Simulation summary

Ta₄Si₂Te₅S₃ [#1] | r²SCAN+rVV10 | shear modulus: 29 GPa | E: 73 GPa
MnFe₃Si₄ [#229] | r²SCAN | shear modulus: 150 GPa | E: 380 GPa
Cu₂ZnSiSe₂S₂ [#5] | r²SCAN | shear modulus: 35 GPa | E: 91 GPa
NpPt3 [P63/mmc] | GGA-PBEsol | shear modulus: 39 GPa | E: 109 GPa
BaIr₈Ga₆Bi₂ [#123] | r²SCAN | shear modulus: 55 GPa | E: 143 GPa
Pd₆Sn₂Si [#189] | r²SCAN | shear modulus: 47 GPa | E: 129 GPa
Ni3Ga2GeSi3 [Cm] | r²SCAN | shear modulus: 61 GPa | E: 161 GPa
Mg₃ZnTeSe₃ [#156] | r²SCAN+rVV10 | shear modulus: 18 GPa | E: 49 GPa
Ta₄AgSe₂ [#139] | r²SCAN | shear modulus: 46 GPa | E: 122 GPa
Cd2GeSiP4 [I-4] | r²SCAN | shear modulus: 41 GPa | E: 104 GPa
Pb₅Hf₄ZrO₁₅ [#148] | r²SCAN | shear modulus: 23 GPa | E: 57 GPa
MnAsO₄ [#14] | r²SCAN | shear modulus: 46 GPa | E: 115 GPa
Ag₂CuSbS₄ [#121] | r²SCAN | shear modulus: 18 GPa | E: 48 GPa
Sr4Ag7S8 [P3m1] | r²SCAN | shear modulus: 20 GPa | E: 54 GPa
Ca₃N₂ [#2] | GGA-PBEsol | shear modulus: 23 GPa | E: 61 GPa
Hf₆Cd₄Tl₂N₃ [#12] | LDA | shear modulus: 69 GPa | E: 176 GPa
Cu₃NbO₆ [#206] | r²SCAN | shear modulus: 68 GPa | E: 182 GPa
TlIn₂AlS₄ [#15] | r²SCAN | shear modulus: 8 GPa | E: 23 GPa
Al₂Si₂O₇ [#41] | r²SCAN | shear modulus: 32 GPa | E: 82 GPa
KMnS₂ [#2] | r²SCAN | shear modulus: 13 GPa | E: 35 GPa
Sr₂TeF₂ [#139] | r²SCAN | shear modulus: 27 GPa | E: 68 GPa
KBa₂PCl₂ [#186] | r²SCAN+rVV10 | shear modulus: 14 GPa | E: 36 GPa
Ti8CN7 [Fm-3m] | r²SCAN | shear modulus: 205 GPa | E: 498 GPa
ScTiO [#129] | r²SCAN | shear modulus: 76 GPa | E: 194 GPa